{"formula": "GaRuO4", "sg": "P21/c", "xc": "r²SCAN+rVV10", "density [g/cm³]": 6.34, "cohesive energy [eV/atom]": 5.04}
{"formula": "Na2MnCoH6", "sg": "Fm-3m", "xc": "r2SCAN", "density [g/cm³]": 3.07, "energy above competing phases [meV/atom]": 67, "cohesive energy [eV/atom]": 2.58, "states at Fermi level [per eV per atom]": 0.05}
{"formula": "VFeSb", "sg": "F-43m", "xc": "r2SCAN", "density [g/cm³]": 7.56, "energy above competing phases [meV/atom]": 66, "cohesive energy [eV/atom]": 4.09, "states at Fermi level [per eV per atom]": 0.22}
{"formula": "CaAg₂VO₄", "sg": "P1̄", "xc": "r²SCAN+U", "density [g/cm³]": 5.24, "energy above competing phases [meV/atom]": 39, "states at Fermi level [per eV per atom]": 0.04}
{"formula": "Ni₃CoV₄Te₈", "sg": "Pm", "xc": "r²SCAN+rVV10", "density [g/cm³]": 6.88, "energy above competing phases [meV/atom]": 44, "cohesive energy [eV/atom]": 4.09, "states at Fermi level [per eV per atom]": 0.20}
{"formula": "SrGe₄", "sg": "R3̄m", "xc": "r2SCAN", "density [g/cm³]": 5.10, "energy above competing phases [meV/atom]": 54, "cohesive energy [eV/atom]": 3.75, "states at Fermi level [per eV per atom]": 0.06}
{"formula": "AgCo₂O₄", "sg": "P2/c", "xc": "r²SCAN+U", "density [g/cm³]": 5.74, "energy above competing phases [meV/atom]": 77}
{"formula": "NiSi9", "sg": "Cmcm", "xc": "r2SCAN", "density [g/cm³]": 2.75, "energy above competing phases [meV/atom]": 85, "cohesive energy [eV/atom]": 4.69, "states at Fermi level [per eV per atom]": 0.13}
{"formula": "LaYNi₂Te₅", "sg": "P2/m", "xc": "r²SCAN+rVV10", "density [g/cm³]": 6.23, "energy above competing phases [meV/atom]": 235, "cohesive energy [eV/atom]": 4.29}
{"formula": "WMo₂N₆", "sg": "P1", "xc": "r2SCAN", "density [g/cm³]": 5.95, "energy above competing phases [meV/atom]": 72, "cohesive energy [eV/atom]": 5.71, "states at Fermi level [per eV per atom]": 0.02}
{"formula": "NbSeO₄", "sg": "P1̄", "xc": "r²SCAN+rVV10", "density [g/cm³]": 4.42, "energy above competing phases [meV/atom]": 61, "cohesive energy [eV/atom]": 5.42}
{"formula": "Fe₂CoSn", "sg": "Cmcm", "xc": "r2SCAN", "density [g/cm³]": 8.52, "energy above competing phases [meV/atom]": 187, "cohesive energy [eV/atom]": 4.27, "states at Fermi level [per eV per atom]": 0.44}
{"formula": "Ag₃RuCl₆", "sg": "R3̄", "xc": "r²SCAN+rVV10", "density [g/cm³]": 4.93, "energy above competing phases [meV/atom]": 19, "cohesive energy [eV/atom]": 3.12}
{"formula": "TaVC₂", "sg": "R3̄m", "case": "ISPIN = 1", "xc": "r2SCAN", "density [g/cm³]": 10.54, "states at Fermi level [per eV per atom]": 0.382}
{"formula": "YHf₃N₅", "sg": "Cmcm", "xc": "r2SCAN", "density [g/cm³]": 10.20, "energy above competing phases [meV/atom]": 101, "cohesive energy [eV/atom]": 7.05}
{"formula": "Al₂ZrO₅", "sg": "P1̄", "xc": "r2SCAN", "density [g/cm³]": 4.01, "energy above competing phases [meV/atom]": 78, "cohesive energy [eV/atom]": 6.78}
{"formula": "NbFe₂Rh₃", "sg": "Cmmm", "xc": "r2SCAN", "density [g/cm³]": 10.46, "energy above competing phases [meV/atom]": 21, "cohesive energy [eV/atom]": 5.71, "states at Fermi level [per eV per atom]": 0.58}
{"formula": "Ti₅Co₂NiC₅", "sg": "P4/mmm", "xc": "r2SCAN", "density [g/cm³]": 5.76, "cohesive energy [eV/atom]": 6.49, "states at Fermi level [per eV per atom]": 0.378}
{"formula": "KCuS", "sg": "I4/mmm", "xc": "r²SCAN+rVV10", "density [g/cm³]": 2.55, "energy above competing phases [meV/atom]": 63, "cohesive energy [eV/atom]": 3.51}
{"formula": "MgZnAlNbO₆", "sg": "R3", "xc": "PBEsol", "density [g/cm³]": 5.05, "energy above competing phases [meV/atom]": 75}
{"formula": "CoPtGa2O6", "sg": "P-31m", "xc": "r²SCAN+U", "density [g/cm³]": 7.64, "energy above competing phases [meV/atom]": 35}
{"formula": "CuCoCr2Te6", "sg": "P3m1", "xc": "r²SCAN+rVV10", "density [g/cm³]": 6.73, "energy above competing phases [meV/atom]": 33, "cohesive energy [eV/atom]": 3.46, "states at Fermi level [per eV per atom]": 0.36}
{"formula": "La₄Ni₅Ru", "sg": "C2/m", "xc": "r2SCAN", "density [g/cm³]": 8.19, "energy above competing phases [meV/atom]": 5, "cohesive energy [eV/atom]": 4.81, "states at Fermi level [per eV per atom]": 0.58}
{"formula": "MgRu₃Sb₃", "sg": "Pm", "xc": "r²SCAN+rVV10", "density [g/cm³]": 9.18, "energy above competing phases [meV/atom]": 91, "cohesive energy [eV/atom]": 4.51, "states at Fermi level [per eV per atom]": 0.29}